Within r²SCAN+U and HSE06, V<sub>2</sub>Sr<sub>3</sub>O<sub>6</sub> [P-1, #2] is found to have a frequency of the strongest IR mode of 307 cm^-1, an integrated intensity of the strongest infrared absorption band of 1411 km/mol, a summed IR intensity ΣI_IR of 8025 km/mol and a highest polar LO phonon frequency of 623 cm^-1.